[r²SCAN] alpha-lithium iodate: compression modulus = 36 GPa; vs experiment: bulk modulus 33.5 GPa
[r²SCAN] columbium (#229): calculated E_gap = 0.00 eV; vs experiment: band gap 0 eV (a metal, no gap)
[r2SCAN+D4] SO2Cl2 (Fdd2): lattice energy = 44.5 kJ/mol
[r2SCAN+rVV10] Y2Te2Se (#166): volume per atom = 31.9 Å^3/atom